compound  symmetry  system  functional  remark  result  measured
Co-Pt compound CoPt  P4/mmm, #123  fixed PdPt cell  PBEsol  without LO-TO splitting  top zone-centre optical mode 136 cm^-1  -
Ge₂SSe  R3̄m, #166  -  PBEsol  -  Hill shear modulus 51.43 GPa; polycrystalline Young's modulus (Hill) 123.6 GPa; C11 134.1 GPa; C12 28.26 GPa; C13 46.05 GPa; C33 113.4 GPa  -
Zn₂Cd₄S₅Te  P3m1, #156  -  PBE0+D4  -  calculated energy gap 1.77 eV  -
hafnium zirconium vanadium nitride (HfZrVN₃)  P3̄m1, #164  P3̄m1 configuration, 0% heteroatomic pairs  WC  -  density of states within about 0.4 eV of the Fermi energy 0.540 states/eV per atom  -
InGaSSe  -  sheet  LDA  without LO-TO splitting  top zone-centre optical mode 321 cm^-1  -
cobalt nickel silicide (CoNi₃Si₄)  Pm, #6  -  PBE  -  average nearest-neighbor distance at the 10-coordinate Co site 2.475 Å  -
Pb2SeCTe5  P3m1  -  rVV10  -  calculated density 6.977 g cm⁻³; mean nearest-neighbour distance 2.936 Å; lattice constant a 4.230 Å; c-axis length 17.56 Å  -
CSi₁₁  Cm, #8  -  RPBE  -  density of states within about 0.4 eV of the Fermi energy 0.077 states/eV per atom  -
silver chromium hafnium sulfide (AgCrHfS₄)  P2/m, #10  -  LDA  -  largest on-site spin moment 2.617 Bohr magnetons  -
zinc-blende mercury(II) sulfide  -  -  PBEsol  -  B0 60 GPa  HgS (phase not stated): bulk modulus = 68.6 GPa
In2GaP3  I-4m2  -3% biaxial strain in the (001) plane  GW (G0W0 from PBE)  -  calculated direct gap Eg,dir 1.584 eV  -
cubic barium zirconium oxide  -  ε_biax = -2.25% in the (001) plane  rigid-ion Morse (force field)  -  strain energy 21.65 meV atom⁻¹; mean in-plane stress (negative in compression) -11.07 GPa  -